DFT results

RbMoO3 (Pm-3m) | r2SCAN meta-GGA | energy width ΔE of the transparent range above the lowest plasmon resonance 1.06 eV | hyperbolic bandwidth 0.00 eV | metric chroma (C*) 66 | CIE 1976 lightness (L*) 36 | colour coordinate a* 65 | CIE 1976 colour parameter b* -9
NH4Ga4F12 (I-43m) | r2SCAN meta-GGA | energy width ΔE of the transparent range above the lowest plasmon resonance 7.59 eV | hyperbolic bandwidth 0.00 eV | metric chroma (C*) 95 | CIE 1976 lightness (L*) 47 | colour coordinate a* 55 | CIE 1976 colour parameter b* 78
ZnSc8Ti9N18 (P4/mmm) | r2SCAN meta-GGA | energy width ΔE of the transparent range above the lowest plasmon resonance 0.02 eV | hyperbolic bandwidth 0.00 eV | metric chroma (C*) 7 | CIE 1976 lightness (L*) 51 | colour coordinate a* -2 | CIE 1976 colour parameter b* -7
W3O8 (Cmmm, No. 65) | r2SCAN meta-GGA | energy width ΔE of the transparent range above the lowest plasmon resonance 0.96 eV | hyperbolic bandwidth 0.45 eV | metric chroma (C*) 89 | CIE 1976 lightness (L*) 78 | colour coordinate a* -13 | CIE 1976 colour parameter b* 88
Mg3TiO3N (P4/mmm) | r2SCAN meta-GGA | energy width ΔE of the transparent range above the lowest plasmon resonance 0.83 eV | hyperbolic bandwidth 1.62 eV | metric chroma (C*) 26 | CIE 1976 lightness (L*) 35 | colour coordinate a* 26 | CIE 1976 colour parameter b* 1
La2Y2O5 (R-3m, No. 166) | r2SCAN meta-GGA | energy width ΔE of the transparent range above the lowest plasmon resonance 0.52 eV | hyperbolic bandwidth 0.75 eV | metric chroma (C*) 56 | CIE 1976 lightness (L*) 70 | colour coordinate a* 2 | CIE 1976 colour parameter b* 56
perovskite strontium ferrate(IV) | r2SCAN meta-GGA | energy width ΔE of the transparent range above the lowest plasmon resonance 0.00 eV | hyperbolic bandwidth 0.00 eV | metric chroma (C*) 13 | CIE 1976 lightness (L*) 68 | colour coordinate a* -3 | CIE 1976 colour parameter b* -13
CaAlZr6N8 (R3m, No. 160) | r2SCAN meta-GGA | energy width ΔE of the transparent range above the lowest plasmon resonance 0.32 eV | hyperbolic bandwidth 0.26 eV | metric chroma (C*) 75 | CIE 1976 lightness (L*) 91 | colour coordinate a* -7 | CIE 1976 colour parameter b* 74